HgCd2Mg2Te5 (R3m), under biaxial strain of -3.6% in the (0001) plane by GW (G0W0@r2SCAN) → calculated smallest valence-to-conduction band gap at the same k-point 1.473 eV
ScGa4AlAs6 (P3m1), on the lattice of ScGa4AlP6 by r2SCAN+rVV10+SOC → calculated smallest valence-to-conduction band gap at the same k-point 1.671 eV
Ga5NP4 (Imm2) by rMGGAC → calculated smallest valence-to-conduction band gap at the same k-point 1.248 eV
SnAg2MgS4 (I-4) by PBEsol+D3(BJ) → calculated smallest valence-to-conduction band gap at the same k-point 0.733 eV
LuBa2AsO6 (Fm-3m) by TASK → calculated smallest valence-to-conduction band gap at the same k-point 4.674 eV
SrSnN2O8 (C2/m) by hybrid DFT (HSE06) → calculated smallest valence-to-conduction band gap at the same k-point 4.689 eV
Bi4Mg5Ca (P-3m1) by hybrid DFT (HSE06) → calculated smallest valence-to-conduction band gap at the same k-point 0.632 eV
cubic ZnS, uniaxial ε_[001] = +2%, ε⊥ = 0 by r2SCAN+D4 → calculated smallest valence-to-conduction band gap at the same k-point 2.637 eV; vs expt.: unstrained ZnS (β, F-43m): band gap = 3.54 eV (300 K)
ZnSrP (C2/m) by r2SCAN0 → calculated smallest valence-to-conduction band gap at the same k-point 2.021 eV
AlInHgTe4 (I-4) by HISS+SOC → calculated smallest valence-to-conduction band gap at the same k-point 1.543 eV, orientationally averaged effective hole mass (harmonic average) 0.217 m0, Voigt–Reuss–Hill shear modulus 17.01 GPa, E_Hill 42.81 GPa, elastic constant C11 44.19 GPa, elastic constant C12 18.09 GPa
Al2Se3 (Imm2) by PBE0 → calculated smallest valence-to-conduction band gap at the same k-point 3.193 eV; vs expt.: Al2Se3 (defect wurtzite, P63mc): band gap = 3.1 eV (300 K)
LaKCs2F6 (Fm-3m) by WC → calculated smallest valence-to-conduction band gap at the same k-point 6.112 eV
MoBiN3 (Cmcm), under biaxial strain of -2% in the (001) plane by hybrid DFT (HSE06) → calculated smallest valence-to-conduction band gap at the same k-point 1.815 eV, E_strain 8.197 meV atom⁻¹, ⟨σ∥⟩ (tension positive) -4.909 GPa
KO (P63/mmc) by DFT (LDA) → calculated smallest valence-to-conduction band gap at the same k-point 2.408 eV
Ga2Al2PAs3 (Pmm2) by DD-RSH-CAM → calculated smallest valence-to-conduction band gap at the same k-point 2.099 eV
Sn2AlCuO6 (R3), at a pressure of 4 GPa by HSEsol (remark: doubtful) → calculated smallest valence-to-conduction band gap at the same k-point 1.289 eV